* Co3Pt2Ni2 [#139]: PET-OMat-S (machine-learned potential) incompressibility 201 GPa
* ordered AgIn0.5Ga0.5Se2 [#82]: r²SCAN average volume per atom 26.5 Å³/atom
* LiCdPtSn [F-43m]: r²SCAN average volume per atom 17.5 Å³/atom
* GaZnInO4 [#160], N-for-O substitution (next to 1 Ga and 3 In), 1 in 16: MACE-MPA-0 (machine-learned potential) substitution energy 4.09 eV
* MnP-type molybdenum monoarsenide (001) surface [#62], 9.6 Å film: GGA-PBEsol electron work function 4.66 eV
* La2Ir2I [#194], neutral antisite Ir on the I sublattice, 30-atom cell: optB88-vdW (remark: doubtful: the average over energy may be far from the value at the Fermi level itself, and can even change the other way) density of states within about 0.4 eV of the Fermi energy 0.587 states/eV per atom
* C11b tungsten disilicide (110) surface, 11.3 Å film: GGA-PBE (remark: doubtful: it includes the strain energy of another functional's geometry) surface energy σ 2.32 J/m^2
* Hf2TiC3 (001) surface [#71], 4.8 Å film: GGA-PBE density of states within about 0.2 eV of the Fermi energy 0.449 states/eV per atom